r2SCAN+rVV10 predicts that pseudomorphic vanadium on a single layer of MoS2 (film thickness of 2 monolayers) has an electronic work function (EWF) of 3.47 eV, a closest film–substrate contact to S, first film layer of 2.38 Å, an atoms-in-molecules (AIM) charge per atom of the first layer of 0.50 e, a magnitude of the Hirshfeld spin population N↑ − N↓ per atom in the top layer of 2.64 μB and a first moment of the top layer's d-projected DOS relative to E_F of 0.80 eV.